Simulation summary

Task: estimate the DFT-r2SCAN result for InPd5La4 in P4/mmm.
Answer: density of states within about 0.2 eV of the Fermi energy 0.695 states/eV per atom, modulus of rigidity (Hill average) 16.33 GPa, VRH-averaged elastic modulus E 45.80 GPa, C11 97.38 GPa, C12 61.71 GPa and C13 66.93 GPa

Q: What does DFT-HSE06 give for Cu4Sc3 in I4/mmm (+0.8% (001) biaxial strain)?
A: The density of states within about 0.2 eV of the Fermi energy is 0.382 states/eV per atom, the spin polarization near E_F is 17.95 %, the maximum local spin moment is 0.323 μB, the energy difference ΔE with respect to the unstrained lattice is 0.881 meV/atom and the average in-plane stress (tensile positive) is 0.981 GPa.

Task: estimate the TM result for Cu2Co3Ba in P6/mmm.
Answer: density of states within about 0.2 eV of the Fermi energy 0.761 states/eV per atom, spin polarization near E_F -64.96 % and maximum local spin moment 1.507 μB

Q: What does LAK give for niobium ditelluride in Fmm2?
A: The density of states within about 0.2 eV of the Fermi energy is 0.890 states/eV per atom and the average v_F is 2.708 10⁵ m/s.

Q: What does v2-sregTM give for Al3CuRh in I4mm?
A: The density of states within about 0.2 eV of the Fermi energy is 0.397 states/eV per atom.

Q: What does DFT-PBEsol give for Hf4NbC4 in I4/m?
A: The density of states within about 0.2 eV of the Fermi energy is 0.422 states/eV per atom.

Task: estimate the DFT-PBEsol result for CdBaNaAs in P4/nmm (lattice parameters set to NaBaCdSb values) (remark: doubtful).
Answer: density of states within about 0.2 eV of the Fermi energy 0.505 states/eV per atom

Task: estimate the GAM result for CoLa2CaO6 in R-3.
Answer: density of states within about 0.2 eV of the Fermi energy 0.674 states/eV per atom, spin polarization near E_F -100 % and maximum local spin moment 0.923 μB

Task: estimate the WC result for Ba2TiTaO6 in Fm-3m (at 3 GPa).
Answer: density of states within about 0.2 eV of the Fermi energy 0.205 states/eV per atom

Task: estimate the DFT-HSE06 result for AgPt2La3Mg3 in P-62m.
Answer: density of states within about 0.2 eV of the Fermi energy 0.551 states/eV per atom

Task: estimate the DFT (LDA) result for Zr6CuSn in Pm-3 (+2% uniaxial strain along [111]).
Answer: density of states within about 0.2 eV of the Fermi energy 0.754 states/eV per atom

Q: What does v2-sregTM give for La2PO2 in I4/mmm?
A: The density of states within about 0.2 eV of the Fermi energy is 0.262 states/eV per atom.